With DFT-PBEsol, we obtain for Al4C2SSe (I-4) (+1.8% shear strain between [100] and [001]) a strain energy of 1.441 meV per atom and a shear stress σs of 1.625 GPa. Calculations on tetragonal Si5C3Ge2 (I-4m2, no. 119) (+1.6% biaxial strain in the (001) plane, other dimensions held) with HISS (remark: doubtful) yield a strain energy of 8.359 meV per atom. With DFT-PBEsol, we obtain for orthorhombic Si2CN4 (Aea2, no. 41) (+1.5% shear strain between [001] and [100]) a strain energy of 0.752 meV per atom and a shear stress σs of 1.204 GPa. Calculations on orthorhombic Hf3BN2 (Immm, no. 71) (-1.5% biaxial strain in the (001) plane) with CHGNet 0.3.0 (machine-learned potential) yield a strain energy of 5.222 meV per atom and a mean in-plane normal stress in the tension-positive convention of -4.722 GPa. Calculations on SiC (Cmmm) (+0.8% biaxial strain in the (001) plane) with SCAN+rVV10 yield a strain energy of 1.614 meV per atom and a mean in-plane normal stress in the tension-positive convention of 2.319 GPa. Calculations on zinc-blende ZnSe (F-43m, no. 216) (+2.25% uniaxial strain along [110]) with mBEEF yield a strain energy of 1.267 meV per atom and a uniaxial normal stress (compression negative) of 1.794 GPa. Calculations on Mg3SSe2 (Immm) (+2% biaxial strain in the (001) plane) with DFT-PBEsol yield a strain energy of 6.782 meV per atom and a mean in-plane normal stress in the tension-positive convention of 2.786 GPa. With PET-OMat-S (machine-learned potential), we obtain for hexagonal YNaO2 (P63/mmc, no. 194) (+2% uniaxial strain along [11-20], other dimensions held) a strain energy of 3.566 meV per atom and a uniaxial normal stress (compression negative) of 3.904 GPa. With CHGNet 0.3.0 (machine-learned potential), we obtain for rhombohedral InCsBr2 (R-3m, no. 166) (+0.75% biaxial strain in the (0001) plane) a strain energy of 0.097 meV per atom and a mean in-plane normal stress in the tension-positive convention of 0.042 GPa. With vdW-DF2, we obtain for InS (Pnnm) (-2.4% biaxial strain in the (100) plane) a strain energy of 5.112 meV per atom and a mean in-plane normal stress in the tension-positive convention of -1.209 GPa. Calculations on hexagonal SnGe (P-6m2, no. 187) (+0.75% uniaxial strain along [0001]) with PET-OMat-S (machine-learned potential) yield a strain energy of 0.542 meV per atom and a uniaxial normal stress (compression negative) of 0.737 GPa. Calculations on rhombohedral H3SBr (R3m, no. 160) (+3% uniaxial strain along [1-100]) with optB88-vdW yield a strain energy of 1.015 meV per atom and a uniaxial normal stress (compression negative) of 0.729 GPa. With MACE-MPA-0 (machine-learned potential), we obtain for Mn2SnS4 (Cmmm) (+1.5% shear strain between [010] and [100]) a strain energy of 0.512 meV per atom and a shear stress σs of 0.539 GPa. Calculations on rhombohedral TiAl2MgO6 (R3, no. 146) (-3.6% uniaxial strain along [0001], other dimensions held) with DFT-r2SCAN yield a strain energy of 14.19 meV per atom and a uniaxial normal stress (compression negative) of -13.83 GPa. With DFT-r2SCAN, we obtain for monoclinic ZnCu2SiS2Te2 (C2, no. 5) (-0.75% biaxial strain in the (001) plane) a strain energy of 0.844 meV per atom and a mean in-plane normal stress in the tension-positive convention of -0.832 GPa. Calculations on VInO4-V (+1.5% biaxial strain in the (001) plane) with DFT-r2SCAN yield a strain energy of 4.183 meV per atom and a mean in-plane normal stress in the tension-positive convention of 3.965 GPa.